Calculated properties

With r2SCAN+rVV10, we obtain for CF4 on an otherwise clean Mo(110) surface (intact molecule, surface coverage 0.89 nm^-2) a smallest interatomic distance between non-bonded adsorbate F and surface Mo atoms of 3.35 angstrom and a largest change in C–F bond distance upon adsorption of -0.003 angstrom.